Compound  Case  Theory  Remark  Result
aqueous oxidation of the Si-Sb bond of SiH2(OH)-SbH2 (a cluster model of antimony-doped silicon) by H2O2 with HF  +3 explicit H2O, [preassociated etchant] = 1 M, one-step oxidation  ωB97M-V/SMD//B3LYP-D4  this method missed its lab check; the change with temperature is unreliable  Δ‡G at 80 °C (greatest increase from the reactants or any preceding local minimum) 101.9 kJ/mol; log10 of the pseudo-first-order Eyring rate constant per bond in s⁻¹ at 80 °C and 1 mol/L preassociated etchant -2.2
reaction of HF with Zr(OH)₃–OZr(OH)₃ (model compound for ZrO₂) that cleaves the Zr–O linkage in aqueous solution  2 extra explicit H2O, [etchant] = 1 M, incoming ligand coordinates to the metal first  ωB97M-V/SMD//B3LYP-D4  this method missed its lab check; the change with temperature is unreliable; the metal has fewer neighbors than in many solids, so may react far more easily than its film; the metal may hold too few waters; ωB97M-V's barriers on metals are below measured ones; forms with a further bridge, which can be much lower, were left out  Δ‡G at 80 °C (greatest increase from the reactants or any preceding local minimum) 57.4 kJ/mol; decadic logarithm of the Eyring–Polanyi rate per bond in s⁻¹ at 80 °C with etchant at 1 mol dm⁻³ 4.4
cleavage of the Si–N bond of the silicon nitride cluster model Si(OH)₃-NH₂ by HF in aqueous solution  no added explicit water, 1 mol L⁻¹ etchant, associative reaction path  ωB97M-V/SMD//B3LYP-D4  this method missed its lab check; the change with temperature is unreliable; ωB97M-V's Si-N barriers are far below those from measured etch rates  Δ‡G at 80 °C (greatest increase from the reactants or any preceding local minimum) 23.6 kJ/mol; decadic logarithm of the Eyring–Polanyi rate per bond in s⁻¹ at 80 °C with etchant at 1 mol dm⁻³ 9.4
F⁻ attack on a Ti(OH)₃-OTi(OH)₃ cluster representing TiO₂ with Ti–O bond rupture in aqueous medium  2 extra explicit H2O, [etchant] = 1 M, incoming ligand coordinates to the metal first  ωB97M-V/SMD//B3LYP-D4  this method missed its lab check; the change with temperature is unreliable; the metal has fewer neighbors than in many solids, so may react far more easily than its film; the metal may hold too few waters; ωB97M-V's barriers on metals are below measured ones; forms with a further bridge, which can be much lower, were left out  Δ‡G at 80 °C (greatest increase from the reactants or any preceding local minimum) 41.9 kJ/mol; decadic logarithm of the Eyring–Polanyi rate per bond in s⁻¹ at 80 °C with etchant at 1 mol dm⁻³ 6.7
the aqueous cleavage of the Zr-O bond of Zr(OH)3-OZr(OH)3 (a cluster model of ZrO2) by H3PO4  6 further explicit waters, etchant at 1 mol/L, a path on which the metal first binds the new group  ωB97M-V/SMD//B3LYP-D4  this method missed its lab check; the change with temperature is unreliable; the metal has fewer neighbors than in many solids, so may react far more easily than its film; the metal may hold too few waters; ωB97M-V's barriers on metals are below measured ones; forms with a further bridge, which can be much lower, were left out  maximum Gibbs energy rise from the reactants or any on- or off-path minimum to a later transition state at 80 °C 61.4 kJ/mol; decadic logarithm of the Eyring–Polanyi rate per bond in s⁻¹ at 80 °C with etchant at 1 mol dm⁻³ 3.8; maximum Gibbs energy rise from the reactants or any on- or off-path minimum to a later transition state at 160 °C 61.0 kJ/mol; decadic logarithm of the Eyring–Polanyi rate per bond in s⁻¹ at 160 °C with etchant at 1 mol dm⁻³ 5.6
the aqueous oxidation of the Ge-Ge bond of GeH(OH)2-GeH3 (a cluster model of germanium) by H2SO5  3 further explicit waters, etchant at 1 mol/L, its parts already together, multistep oxidation  ωB97M-V/SMD//B3LYP-D4  this method missed its lab check; the change with temperature is unreliable; B3LYP-D4 and ωB97M-V disagree, so the saddle may be misplaced; probably too high, as this functional overestimates saddles with a long O-O bond; ωB97M-V's barriers for Ge and SiGe are far above those from measured etch rates  Δ‡G at 80 °C (greatest increase from the reactants or any preceding local minimum) 110.0 kJ/mol; log10 of the pseudo-first-order Eyring rate constant per bond in s⁻¹ at 80 °C and 1 mol/L preassociated etchant -3.4; Δ‡G at 130 °C (greatest increase from the reactants or any preceding local minimum) 120.1 kJ/mol; log10 of the pseudo-first-order Eyring rate constant per bond in s⁻¹ at 130 °C and 1 mol/L preassociated etchant -2.6
reaction of HCl with GaF₂(H₂O)–NHGa(OH)₂(H₂O) (model compound for GaN) that cleaves the Ga–N linkage in aqueous solution  reactants plus 3 explicit H2O, preformed etchant complex conc. 1 M, incoming group attaches to the metal first  ωB97M-V/SMD//B3LYP-D4  this method missed its lab check; the change with temperature is unreliable; the metal has fewer neighbors than in many solids, so may react far more easily than its film; the metal may hold too few waters; ωB97M-V's barriers on metals are below measured ones; forms with a further bridge, which can be much lower, were left out  Δ‡G at 80 °C (greatest increase from the reactants or any preceding local minimum) 58.3 kJ/mol; log10 of the pseudo-first-order Eyring rate constant per bond in s⁻¹ at 80 °C and 1 mol/L preassociated etchant 4.2
Zr-O bond-breaking step in wet etching of ZrO₂ (modeled by the Zr(OH)₃-OZr(OH)₃ cluster) by liquid water  neat H₂O, hydrolytic route, 3 added explicit H₂O  ωB97M-V/SMD//B3LYP-D4  this method missed its lab check; the change with temperature is unreliable; the metal has fewer neighbors than in many solids, so may react far more easily than its film; the metal may hold too few waters; ωB97M-V's barriers on metals are below measured ones; forms with a further bridge, which can be much lower, were left out  Δ‡G at 80 °C (greatest increase from the reactants or any preceding local minimum) 54.4 kJ/mol; lg(k/s⁻¹) per bond from Eyring theory in pure H2O at 80 °C 4.8; Δ‡G at 160 °C (greatest increase from the reactants or any preceding local minimum) 56.8 kJ/mol; lg(k/s⁻¹) per bond from Eyring theory in pure H2O at 160 °C 6.1
the aqueous cleavage of the Ga-N bond of GaF2(H2O)-NHGa(OH)2(H2O) (a cluster model of GaN) by acid hydrolysis with H3O⁺  3 further explicit waters, etchant at 1 mol/L, hydrolysis  ωB97M-V/SMD//B3LYP-D4  this method missed its lab check; the change with temperature is unreliable; the metal has fewer neighbors than in many solids, so may react far more easily than its film; the metal may hold too few waters; ωB97M-V's barriers on metals are below measured ones; forms with a further bridge, which can be much lower, were left out  Δ‡G at 80 °C (greatest increase from the reactants or any preceding local minimum) 80.8 kJ/mol; decadic logarithm of the Eyring–Polanyi rate per bond in s⁻¹ at 80 °C with etchant at 1 mol dm⁻³ 0.9; Δ‡G at 160 °C (greatest increase from the reactants or any preceding local minimum) 82.6 kJ/mol; decadic logarithm of the Eyring–Polanyi rate per bond in s⁻¹ at 160 °C with etchant at 1 mol dm⁻³ 3.0
oxidation of SiHF₂-SiH₃ (a cluster analogue of silicon) at its Si-Si linkage by H₂O₂ plus HCl in aqueous media  extra explicit H2O: 3, etchant: 1 M and preassociated, oxidation: multistep  ωB97M-V/SMD//B3LYP-D4  this method missed its lab check; the change with temperature is unreliable  Δ‡G at 80 °C (greatest increase from the reactants or any preceding local minimum) 87.2 kJ/mol; log10 of the pseudo-first-order Eyring rate constant per bond in s⁻¹ at 80 °C and 1 mol/L preassociated etchant 0.0
Si-N bond-breaking reaction in wet etching of silicon nitride (modeled as a Si(NH₂)F₂-NHSiH₃ cluster) by aqueous OH⁻ with N(CH₃)₄⁺  3 more waters included explicitly, 1 mol dm⁻³ etchant with its components already associated, proceeds associatively  ωB97M-V/SMD//B3LYP-D4  this method missed its lab check; the change with temperature is unreliable; ωB97M-V's Si-N barriers are far below those from measured etch rates  Δ‡G at 80 °C (greatest increase from the reactants or any preceding local minimum) 62.1 kJ/mol; log10 of the pseudo-first-order Eyring rate constant per bond in s⁻¹ at 80 °C and 1 mol/L preassociated etchant 3.7
aqueous Si(OSiH₃)(OH)₂-OSiH₃ + HF₂⁻ reaction (Si–O cleavage, SiO₂ cluster model)  extra explicit waters: 4, etchant: 1 M, mechanism: associative  ωB97M-V/SMD//B3LYP-D4  this method missed its lab check; the change with temperature is unreliable  Δ‡G at 80 °C (greatest increase from the reactants or any preceding local minimum) 55.1 kJ/mol; decadic logarithm of the Eyring–Polanyi rate per bond in s⁻¹ at 80 °C with etchant at 1 mol dm⁻³ 4.7